Calculated properties

r²SCAN+U+rVV10 predicts that MgV6O5F19 (P1) has a stiffness coefficient c11 of 40.7 GPa, a stiffness coefficient c12 of 16.3 GPa, a stiffness coefficient c13 of 29.7 GPa, a stiffness coefficient c22 of 84.3 GPa, a stiffness coefficient c23 of 18.9 GPa and a stiffness coefficient c33 of 34.0 GPa.